Task: estimate the DFT (r2SCAN) result for Yb2Tl (Pnma).
Answer: Yb 5d partial density of states at the Fermi level per eV per Yb atom 0.54, Yb 4f partial density of states at the Fermi level per eV per Yb atom 1.18, Tl 6s partial density of states at the Fermi level per eV per Tl atom 0.009 and Tl 6p partial density of states at the Fermi level per eV per Tl atom 0.77

Task: estimate the r2SCAN+rVV10 result for Tl4Sc3PaTe8 (R-3m).
Answer: Tl 6s partial density of states at the Fermi level per eV per Tl atom 0.003, Tl 6p partial density of states at the Fermi level per eV per Tl atom 0.026, Sc 3d partial density of states at the Fermi level per eV per Sc atom 0.55, Pa 6d partial density of states at the Fermi level per eV per Pa atom 0.46, Pa 5f partial density of states at the Fermi level per eV per Pa atom 0.91 and Te 5s partial density of states at the Fermi level per eV per Te atom 0.002

Task: estimate the DFT (r2SCAN) result for Sc4CoIn (Immm).
Answer: Sc 3d partial density of states at the Fermi level per eV per Sc atom 0.35, Co 3d partial density of states at the Fermi level per eV per Co atom 0.12, In 5s partial density of states at the Fermi level per eV per In atom 0.007 and In 5p partial density of states at the Fermi level per eV per In atom 0.24

Q: What does DFT (r2SCAN) give for Mo4GaSnC2 (P-6m2)?
A: The Mo 4d partial density of states at the Fermi level per eV per Mo atom is 0.94, the Ga 4s partial density of states at the Fermi level per eV per Ga atom is 0.035, the Ga 4p partial density of states at the Fermi level per eV per Ga atom is 0.21, the Sn 5s partial density of states at the Fermi level per eV per Sn atom is 0.060, the Sn 5p partial density of states at the Fermi level per eV per Sn atom is 0.21 and the C 2p partial density of states at the Fermi level per eV per C atom is 0.12.